{"compound": "Rb2CdNiF6", "space_group": "Fm-3m", "system": "neutral Cu interstitial, 30-atom cell", "method": "BEEF-vdW", "remark": "not the ground state", "M_tot per cell [μB]": 4.999, "maximum spin magnetic moment on a single atom [μB]": 1.627}
{"compound": "HfZrSbAs", "space_group": "P-3m1, #164", "method": "rev-vdW-DF2", "density of states within about 0.2 eV of the Fermi energy [states/eV per atom]": 0.263}